Simulation summary

Formula & Symmetry & Functional & Result \\
\hline
Ra4La2RuSbO12 & R-3m & DFT (r2SCAN) & mean Bader atomic volume of radium 26.6 Å³; mean Bader atomic volume of lanthanum 17.3 Å³; mean Bader atomic volume of ruthenium 9.8 Å³; mean Bader atomic volume of antimony 8.9 Å³; mean Bader atomic volume of oxygen 14.1 Å³ \\
orthorhombic Sc₂Zr₃In₃ & Pmmm & DFT (r2SCAN) & bare plasma frequency ω_pl 2.21 eV; Fermi-surface rms average of v_F 2.22 ×10⁵ m/s; resistivity–mean free path product (ρλ) 25.0 ×10⁻¹⁶ Ω m²; minimum plasma frequency 1.90 eV; max. plasma freq. 2.61 eV; ρ_0λ along the best axis 19.4 ×10⁻¹⁶ Ω m² \\
Th2BeC2 & I4/mmm & DFT (r2SCAN) & Th-6d N(E_F) per eV per Th atom 0.53; Th-5f N(E_F) per eV per Th atom 0.31; C-2p N(E_F) per eV per C atom 0.17 \\
CaLa2CoO6 & P21/c & r2SCAN+U & energy above the convex hull 36 meV per atom; crystallographic density D_x 6.10 g/cm³ \\
monoclinic Zr₅TiIr₆ & C2/m & DFT (r2SCAN) & n(Zr 4d) per atom summed over filled states 3.0; normalized first moment of the occupied Zr 4d projected density of states about E_F -2.88 eV; n(Ti 3d) per atom summed over filled states 2.8; normalized first moment of the occupied Ti 3d projected density of states about E_F -2.98 eV; n(Ir 5d) per atom summed over filled states 8.0; normalized first moment of the occupied Ir 5d projected density of states about E_F -3.18 eV \\
monoclinic Y₄Fe₂Ga₅ & P2/m & DFT (r2SCAN) & stiffness coefficient c44 48.7 GPa; stiffness coefficient c55 30.6 GPa; stiffness coefficient c66 44.3 GPa; stiffness coefficient c15 -11.0 GPa; stiffness coefficient c25 0.7 GPa; stiffness coefficient c35 -0.7 GPa \\
tetragonal SrScPt & P4/nmm & DFT (r2SCAN) & Fermi-level DOS including spin-orbit effects 0.80 per eV per atom \\
hexagonal HfPdGe & P-62m & hybrid DFT (HSE06) & theoretical energy band gap 0.00 eV \\